Calculated properties

r2SCAN predicts that Ca₂Al₃Ge (#166) has a formation energy from the elements of -0.41 eV/atom. r2SCAN predicts that RuIr2 (P-3m1) has a formation energy from the elements of -0.02 eV/atom. r2SCAN+rVV10 gives NaLuS2 (R-3m) a formation energy from the elements of -2.12 eV/atom. PBEsol predicts that BaScO₃ (#221) has a formation energy from the elements of -2.88 eV/atom. r2SCAN+rVV10 gives Ag₂Al₂Se₃S (#5) a formation energy from the elements of -0.76 eV/atom. PBEsol gives Ca₂Ge₃O₈ (#12) a formation energy from the elements of -2.27 eV/atom. r2SCAN+U gives GdCu₆O₈I (#225) a formation energy from the elements of -1.20 eV/atom. r2SCAN gives Fe₃HfO₈ (#71) a formation energy from the elements of -1.93 eV/atom.